According to HSE06 on r2SCAN geometries, a Ga atom (bonded to 4 O; 3.89 Å from the defect) at an O vacancy (charge +2; the missing O was bonded to 1 In, 1 Ga and 1 Zn; nearest metals Zn at 1.7 Å, Ga at 1.9 Å, In at 2.3 Å, Ga at 3.5 Å and Ga at 3.8 Å) in amorphous In-Ga-Zn oxide (In:Ga:Zn = 2:3:1) (remark: such values missed their lab check; a learned potential made the glass) has a C_Q(⁷¹Ga) of 16.0 MHz.